GaIn3S2Te2 [F222], P = 6 GPa; r²SCAN; mean NN distance: 2.737 Å
A15 GeV3, +1.8% [110]/[001] shear strain; r²SCAN; mean NN distance: 2.438 Å; minimum first-shell distance around V: 2.368 Å; longest V–neighbour distance in the first coordination sphere: 2.951 Å
Zr2Ta3NbN2 [P4mm], +1.6% biaxial strain in the (001) plane, other dimensions held; r²SCAN; mean NN distance: 2.311 Å; minimum first-shell distance around Nb: 2.831 Å; longest Nb–neighbour distance in the first coordination sphere: 2.906 Å
AuSi2 [Pbca], +3% [100]/[001] shear strain; r²SCAN; mean NN distance: 2.391 Å; minimum first-shell distance around Au: 2.470 Å; longest Au–neighbour distance in the first coordination sphere: 2.578 Å
scandium tantalate (ScTaO4) [P2_1], +3% [100]/[010] shear strain; r²SCAN; mean NN distance: 2.014 Å; minimum first-shell distance around O: 1.933 Å; longest O–neighbour distance in the first coordination sphere: 2.322 Å
Mn5Si2Al [I4/mmm], on the lattice of Mn5Ga2Al; PBEsol; mean NN distance: 2.507 Å; average of the 12 shortest interatomic distances from the Si site: 2.540 Å
In3Ni4Pd3 [P2/m], same cell size and shape as Ni4Cu3In3; r²SCAN; mean NN distance: 2.490 Å; average first-shell bond length around the Pd site: 2.700 Å
D0a NbNi3, +0.75% [010]/[100] shear strain; r²SCAN; mean NN distance: 2.503 Å; minimum first-shell distance around Ni: 2.492 Å; longest Ni–neighbour distance in the first coordination sphere: 2.688 Å
GaAl4P5 [I-4m2], on the lattice of GaAl4As5; HSE06; mean NN distance: 2.457 Å; average of the 4 shortest interatomic distances from the P site: 2.458 Å
NbS2Se4Sn2 [P3m1], under biaxial strain of +2.4% in the (0001) plane, other dimensions fixed; r²SCAN+D3(BJ); mean NN distance: 2.684 Å; minimum first-shell distance around Se: 2.732 Å; longest Se–neighbour distance in the first coordination sphere: 3.450 Å
CoIrTi6 [I4/mmm], +2.25% [110]/[001] shear strain; PBEsol; mean NN distance: 2.633 Å; minimum first-shell distance around Ti: 2.589 Å; longest Ti–neighbour distance in the first coordination sphere: 3.323 Å
CuInSn6 [R-3], -3.6% [1-100] uniaxial strain, lateral dimensions fixed; r²SCAN; mean NN distance: 2.673 Å; minimum first-shell distance around Cu: 2.614 Å; longest Cu–neighbour distance in the first coordination sphere: 2.654 Å